Task: estimate the r2SCAN result for HfGeO4 (#88) (+2.4% uniaxial strain along [100]).
Answer: energy relative to the unstrained cell 6.114 meV/atom and uniaxial stress, positive in tension 7.963 GPa

Task: estimate the rVV10 result for BaSeSO6 (#146) (-0.8% biaxial strain in the (0001) plane).
Answer: energy relative to the unstrained cell 0.305 meV/atom and mean in-plane stress, positive in tension -0.293 GPa

Q: What does PBEsol give for YSc2In2N5 (Cm) (+3% biaxial strain in the (001) plane)?
A: The energy relative to the unstrained cell is 22.25 meV/atom and the mean in-plane stress, positive in tension is 8.931 GPa.

Q: What does rev-vdW-DF2 give for BaPdCuGa (R3m) (-3% biaxial strain in the (0001) plane) (remark: doubtful)?
A: The energy relative to the unstrained cell is 18.66 meV/atom.

Task: estimate the LDA result for rhombohedral graphite (C) (R-3m) (+1% uniaxial strain along [11-20]).
Answer: energy relative to the unstrained cell 2.574 meV/atom and uniaxial stress, positive in tension 10.38 GPa

Q: What does r2SCAN give for MgMoN2 (P63/mmc) (-1.5% biaxial strain in the (10-10) plane)?
A: The energy relative to the unstrained cell is 8.696 meV/atom and the mean in-plane stress, positive in tension is -9.540 GPa.

Q: What does r2SCAN give for BeGaAlSe4 (I-4) (+0.8% biaxial strain in the (001) plane)?
A: The energy relative to the unstrained cell is 0.727 meV/atom and the mean in-plane stress, positive in tension is 0.639 GPa.

Q: What does PET-OMat-S (machine-learned potential) give for InVO2 (R-3m) (+3% shear strain between [0001] and [1-100])?
A: The energy relative to the unstrained cell is 1.301 meV/atom and the shear stress is 0.953 GPa.

Q: What does r2SCAN+D3(BJ) give for LiCuHfBr6 (#146) (+1.5% shear strain between [1-100] and [0001])?
A: The energy relative to the unstrained cell is 0.104 meV/atom and the shear stress is 0.083 GPa.

Task: estimate the PET-OMAD-S (machine-learned potential) result for ordered Si0.5Ge0.125Sn0.375 (#160) (+2% biaxial strain in the (0001) plane).
Answer: energy relative to the unstrained cell 6.446 meV/atom and mean in-plane stress, positive in tension 2.010 GPa

Q: What does r2SCAN+D3(BJ) give for ordered Sr0.5Ca0.5S (#123) (+3% biaxial strain in the (001) plane)?
A: The energy relative to the unstrained cell is 18.43 meV/atom and the mean in-plane stress, positive in tension is 3.723 GPa.

Task: estimate the BEEF-vdW result for SrCO3 (R3m) (-1% uniaxial strain along [1-100]).
Answer: energy relative to the unstrained cell 0.521 meV/atom and uniaxial stress, positive in tension -1.051 GPa

Q: What does MACE-MPA-0 (machine-learned potential) give for Y4AsBiSb2 (#65) (-2.4% biaxial strain in the (001) plane)?
A: The energy relative to the unstrained cell is 12.57 meV/atom and the mean in-plane stress, positive in tension is -2.995 GPa.

Q: What does PET-MAD-S 1.6 (machine-learned potential) give for Mg2AsP7 (P1) (+2% biaxial strain in the (001) plane)?
A: The energy relative to the unstrained cell is 5.360 meV/atom and the mean in-plane stress, positive in tension is 2.083 GPa.

Task: estimate the BLYP+D3(BJ) result for CuF3 (#182) (-3% biaxial strain in the (10-10) plane, other dimensions held).
Answer: energy relative to the unstrained cell 12.50 meV/atom and mean in-plane stress, positive in tension -6.337 GPa

Task: estimate the PET-OMat-S (machine-learned potential) result for InAl4P4Sb (R3m) (-1.5% uniaxial strain along [11-20]).
Answer: energy relative to the unstrained cell 1.577 meV/atom and uniaxial stress, positive in tension -1.411 GPa

Task: estimate the r2SCAN result for t-ZrO2 (+2% uniaxial strain along [001], other dimensions held).
Answer: energy relative to the unstrained cell 3.896 meV/atom and uniaxial stress, positive in tension 5.336 GPa

Task: estimate the PET-OMat-S (machine-learned potential) result for CaHgI2 (#166) (+4.5% biaxial strain in the (11-20) plane, other dimensions held).
Answer: energy relative to the unstrained cell 6.248 meV/atom and mean in-plane stress, positive in tension 0.407 GPa

Q: What does non-SCC DFTB (tight binding) give for SiO2 (#20) (+4.5% uniaxial strain along [001]) (remark: doubtful: the cell's symmetry or starting geometry may have kept it from a lower structure)?
A: The energy relative to the unstrained cell is 3.983 meV/atom and the uniaxial stress, positive in tension is -0.827 GPa.

Q: What does HSE06 give for ordered Si0.5Ge0.25Sn0.25 (#42) (+1.5% uniaxial strain along [001], other dimensions held) (remark: doubtful: the k-mesh, or the interpolation on it, may be too coarse)?
A: The energy relative to the unstrained cell is 2.364 meV/atom and the uniaxial stress, positive in tension is 2.097 GPa.

Task: estimate the LAK result for wurtzite MgTe (#186) (-3% uniaxial strain along [11-20]).
Answer: energy relative to the unstrained cell 4.197 meV/atom and uniaxial stress, positive in tension -1.305 GPa

Task: estimate the r2SCAN+D3(BJ) result for HfS3 (P21/m) (+1% uniaxial strain along [100]).
Answer: energy relative to the unstrained cell 0.689 meV/atom and uniaxial stress, positive in tension 1.057 GPa

Task: estimate the Tersoff (force field) result for ordered Ge0.125Si0.875 (#25) (+1% uniaxial strain along [001]).
Answer: energy relative to the unstrained cell 0.595 meV/atom and uniaxial stress, positive in tension 0.946 GPa

Q: What does GFN1-xTB (tight binding) give for Pd (Fm-3m) (-1.6% biaxial strain in the (110) plane)?
A: The energy relative to the unstrained cell is 1.319 meV/atom and the mean in-plane stress, positive in tension is -1.399 GPa.

Q: What does PET-OMAD-S (machine-learned potential) give for Ti4Pt4In2BiSb (#82) (+1.5% uniaxial strain along [110])?
A: The energy relative to the unstrained cell is 2.114 meV/atom and the uniaxial stress, positive in tension is 2.296 GPa.

Q: What does LDA give for SnGe3S2Se2 (#160) (-1% biaxial strain in the (0001) plane)?
A: The energy relative to the unstrained cell is 1.412 meV/atom and the mean in-plane stress, positive in tension is -1.055 GPa.

Q: What does r2SCAN give for BeHg4Se5 (#82) (+2% biaxial strain in the (001) plane, other dimensions held)?
A: The energy relative to the unstrained cell is 7.222 meV/atom and the mean in-plane stress, positive in tension is 2.094 GPa.

Task: estimate the r2SCAN result for BaPb3S4 (Cmmm) (+0.8% uniaxial strain along [010]).
Answer: energy relative to the unstrained cell 0.666 meV/atom and uniaxial stress, positive in tension 0.929 GPa

Q: What does PBEsol give for ZnCdSSe (#8) (-0.5% biaxial strain in the (001) plane)?
A: The energy relative to the unstrained cell is 0.309 meV/atom and the mean in-plane stress, positive in tension is -0.423 GPa.

Q: What does PBEsol give for NiCu2In4 (#166) (+3% biaxial strain in the (0001) plane) (remark: doubtful)?
A: The energy relative to the unstrained cell is 9.668 meV/atom.

Q: What does PBEsol give for LaLiSTe (#166) (+1.5% biaxial strain in the (10-10) plane)?
A: The energy relative to the unstrained cell is 2.435 meV/atom and the mean in-plane stress, positive in tension is 0.959 GPa.

Q: What does r2SCAN+D3(BJ) give for Hf2ZrS2Se4 (#12) (-3% biaxial strain in the (001) plane)?
A: The energy relative to the unstrained cell is 11.98 meV/atom and the mean in-plane stress, positive in tension is -2.802 GPa.